DFT results

| formula | symmetry | functional | remark | net moment [μB/atom] |
|---|---|---|---|---|
| SbSBrCl6 | Fmm2 | r²SCAN+D4 | - | 0.00 |
| Ti2TaB6 | No. 166 | r2SCAN meta-GGA | - | 0.00 |
| tungsten tetrachloride (WCl4) | No. 2 | r²SCAN+U+rVV10 | the magnetic order is undecided | 0.40 |
| NaAg2 | No. 227 | GGA-PBE | - | 0.00 |